Simulation summary

crystal & symmetry & system & measured & method & remark & result \\
\hline
In & No. 139 & substitutional niobium dopant, 1 of 32 replaced & - & SevenNet-l3i5 (machine-learned potential) & - & substitution energy 1.04 eV \\
Sr2MnGe2O7 & No. 113 & phosphorus incorporated on the oxygen sublattice (site 2 of 3), 1 of 28 replaced & - & DFT (r2SCAN) & - & net spin moment of the cell 19 μB; largest spin moment on one atom 4.170 μB \\
LiAgSO4 & I-4 & (100) surface, 5.1 Å film & - & hybrid DFT (HSE06) & - & surface energy 0.28 J/m2 \\
NiAgCu4 & P-3m1 & (11-20) surface, 7.8 Å film & - & hybrid DFT (HSE06) & - & theoretical band gap 0.00 eV \\
Rb2P3 & No. 69 & neutral hydrogen interstitial, supercell size: 30 atoms & - & DFT (PBEsol) & - & net spin moment of the cell 1 μB; largest spin moment on one atom 0.110 μB \\
Cu3Au-type TiPt3 & - & lead incorporated on the platinum sublattice, 1 of 24 replaced & - & r2SCAN+SOC & - & density of states within about 0.4 eV of the Fermi level 0.885 states/eV per atom \\
TmAl3 & Pm-3m & (111) surface, 4.8 Å film & - & DFT (r2SCAN) & doubtful & net magnetic moment 0.42 μB/atom \\
alpha-CaF2 & - & - & smallest direct gap 11.7 eV (fluorite, single crystal, Γ15-Γ1 interband transition, above exciton peak, reflection spectra) & HISS & - & theoretical smallest direct gap 10.79 eV \\
RbNaMg2Bi2 & No. 99 & neutral sodium vacancy, 24-atom cell, chemical potentials of the pure elements & - & r2SCAN+D3(BJ)-ATM & - & formation energy 1.47 eV \\
LaIr2Al3 & No. 191 & - & - & hybrid DFT (HSE06) & - & density of states within about 0.4 eV of the Fermi level 0.364 states/eV per atom \\
Cr5MoGe2 & No. 115 & - & - & TPSS & doubtful: it includes the strain energy of another functional's geometry & energy of mixing from Cr3Ge and Mo3Ge in the Pm-3n structure 39.19 meV/atom \\
Hf2TaIr & P4/mmm & Ni substituting for Ir, 1 in 8 & - & hybrid DFT (HSE06) & - & density of states within about 0.4 eV of the Fermi level 0.649 states/eV per atom \\